Calculated properties

## Al<sub>2</sub>Ni<sub>4</sub>TaSc (P4/mmm)
DFT-r2SCAN results
elastic tensor component C<sub>11</sub>: 289 GPa
elastic tensor component C<sub>12</sub>: 85.4 GPa
elastic tensor component C<sub>13</sub>: 131 GPa
elastic tensor component C<sub>33</sub>: 228 GPa
elastic tensor component C<sub>44</sub>: 72.6 GPa
elastic tensor component C<sub>66</sub>: 43.0 GPa

## BiAg<sub>5</sub>S<sub>5</sub> (C2/m)
DFT-r2SCAN results
elastic tensor component C<sub>11</sub>: 56.5 GPa
elastic tensor component C<sub>12</sub>: 27.9 GPa
elastic tensor component C<sub>13</sub>: 34.6 GPa
elastic tensor component C<sub>22</sub>: 137 GPa
elastic tensor component C<sub>23</sub>: 37.0 GPa
elastic tensor component C<sub>33</sub>: 87.2 GPa